First-principles data

crystal & case & method & remark & thermochemical threshold at 0 K [eV] \\
\hline
gas-phase ion-pair formation e⁻ + Y(NH2)(OiPr)2 → Y(OiPr)2⁺ + NH2⁻ + e⁻ & - & B2GP-PLYP-D3(BJ)//ωB97X-D3(BJ) & not checked against measurements & 8.66 \\
gas-phase ion-pair formation e⁻ + Ge(hmds)(OH) → Ge(hmds)⁺ + OH⁻ + e⁻ & hmds: bis(trimethylsilyl)amido & B2GP-PLYP-D3(BJ)//ωB97X-D3(BJ) & not checked against measurements & 8.26 \\
gas-phase dissociative ionization e⁻ + SbCl3(PMe3) → SbCl2(PMe3) + Cl⁺ + 2 e⁻ & - & PBE0-D3(BJ)//ωB97X-D3(BJ) & not checked against measurements & 16.32 \\
gas-phase dissociative ionization e⁻ + MoCl(NCMe)2 → MoCl(NCMe)⁺ + MeCN + 2 e⁻ & NCMe: acetonitrile & PBE0-D3(BJ)//ωB97X-D3(BJ) & not checked against measurements & 8.79 \\